First-principles data

Within r2SCAN on r2SCAN+rVV10 geometries, a surface Ir atom (bonded to 9 Ir, and to N and Si of the adsorbate; level with the adsorbate-free surface's top heavy atom) beside reacted trisilylamine (split into H3NSi3 (on Ir) and 6 × H (on Ir)) on clean Ir(111) (adsorbate coverage of 0.98 per nm²) (remark: other products may be lower) is found to have a ground-state q_Bader(Ir) of 0.00 e and a Bader charge of Ir with the core hole (hole charge included) of -0.15 e.
Interstitial F next to interstitial F in wurtzite GaN (P63mc) (charge -1, spin 1/2, about Cs symmetry, nucleus: Ga with 4 N at 1.96 to 1.97 Å, 2.46 Å from the atom with the most spin) was studied in HSE06 (remark: the isotropic part lacks core polarization), where its gallium-69 contact hyperfine constant equals -85.0 MHz and its axial hyperfine coupling constant b of ⁶⁹Ga (with A∥ = a + 2b) equals 2.49 MHz.
CH₂C(ads) on β-Mo₂N(001) (Mo/N-term.) was studied in r2SCAN+rVV10//rev-vdW-DF2 (remark: the same calculation in rev-vdW-DF2 missed its lab check), where its E_f (vs. CH₄(g), H₂(g)) equals 1.40 eV.
One H2O molecule in bridged organosilica glass (SiCOH) with 25% CH₂ and 75% O bridges (simulated as Si₃₂C₁₆O₄₈H₃₂) (at the migration bottleneck of one glass model, inside a ring with 9 Si, 1 C and 8 O members, centred 2.16 Å from the nearest atom before gas insertion, tightest contact 1.68 Å from guest H to host O) was studied in rev-vdW-DF2 on r2SCAN+rVV10 geometries (remark: not checked against measurements; the glass is a bond-switching model), where its activation energy for permeation, from the gas phase to the top of the easiest path through the glass equals 0.42 eV and its diffusion activation energy ED (maximum along the most favourable pathway through the glass, measured from the most stable site) equals 0.93 eV.
An O atom (bonded to 2 In and 1 Zn; 2.84 Å from the defect) at an O vacancy holding two H (charge +2; as one H on metal and a hydroxyl; the missing O was bonded to 1 In, 1 Ga and 1 Zn; nearest metals Zn at 1.9 Å, In at 2.1 Å, Ga at 2.7 Å, Zn at 3.4 Å and Zn at 3.4 Å) in amorphous InGaZnO4 of low density (5.53 g/cm³) was studied in r2SCAN (remark: such values missed their lab check; a learned potential made the glass; the sign means little, as η is near 1), where its NQCC C_Q for ¹⁷O equals 3.49 MHz and its EFG asymmetry parameter η equals 0.94.
Within harmonic transition-state theory on r2SCAN+rVV10//rev-vdW-DF2, the reaction Al(CH3CH(CH2)CH3)(Cp)* → Al(Cp)* + CH3CH(CH2)CH3* on Al/Sc-terminated Al3Sc(111) (remark: the same calculation in rev-vdW-DF2 missed its lab check on barriers) is found to have a 200 °C forward rate constant, log10(k/s⁻¹) of 5.7, a 300 °C forward rate constant, log10(k/s⁻¹) of 6.9, a 400 °C forward rate constant, log10(k/s⁻¹) of 7.8 and a log10 of the reverse rate coefficient in s⁻¹ per surface site at 300 °C, for unit coverages of the reacting species of 4.9.
W(Si) in 4H-SiC (4H structure, k site of the Si sublattice, charge state 0, 2S = 2) was studied in HSE06 (partly with r2SCAN force constants) + T-matrix (remark: not checked against measurements; leaves out scattering by the defect's spin or reorientation; from a small supercell, whose images affect the defect strongly), where its resonant frequency of phonon–defect scattering equals 2.6 THz.
The mean line of the regular O atoms inside the amorphous SiO2 in a stack of layer of SiO₂ on top of Si₃N₄ was studied in PBEsol ΔSCF on HSE06 geometries (remark: one small model of the interface), where its O 1s binding energy relative to the valence band maximum of amorphous Si₃N₄, calibrated to one measured peak equals 531.89 eV.
Within HSE06 on r2SCAN geometries, a Ga atom (bonded to 5 O; 3.84 Å from the defect) at an O vacancy (charge 0; the missing O was bonded to 1 Ga and 3 Zn; nearest metals Zn at 1.4 Å, Ga at 1.6 Å, Zn at 2.0 Å, Zn at 2.0 Å and Ga at 3.1 Å) in amorphous 1:3:2 indium-gallium-zinc oxide (remark: such values missed their lab check; a learned potential made the glass) is found to have a ⁷¹Ga quadrupole coupling constant (C_Q) of 20.8 MHz.
the reaction MoCl4(g) + 4 HI(g) → Mo(s) + 2 I2(g) + 4 HCl(g) was studied in ωB97M(2) with measured sublimation enthalpies (remark: the same calculation in ωB97M-V missed its lab check), where its ΔH(298 K) of reaction equals 0.02 eV.
Within LC-ωPBE-D3(BJ)/SMD//B3LYP-D4, the rupture of the Si–Cl bond in SiCl₃-Cl on reaction with F⁻ in aqueous medium (explicit solvation by 3 further H2O, 1 mol dm⁻³ etchant, by an associative mechanism) (remark: this method missed its lab check; in ωB97M-V/SMD it lies below a neighboring minimum, so is no barrier from that side) is found to have a ΔG of TS1 for Si-F bond formation at 25 °C with respect to the separate reactants of 45.2 kJ mol⁻¹.
Within r2SCAN-D4//ωB97X-D3(BJ), the gas-phase dissociation SnH3(SMe) → SnH3 + SMe (remark: not checked against measurements) is found to have a bond dissociation energy at 0 K of 2.76 eV.